Task: estimate the r2SCAN result for tetragonal Ru3Si (space group I-4).
Answer: net spin moment 0.0 Bohr magnetons per atom

Q: What does r2SCAN give for trigonal TiVGaC (space group P-3m1)?
A: The net spin moment is 0.0 Bohr magnetons per atom.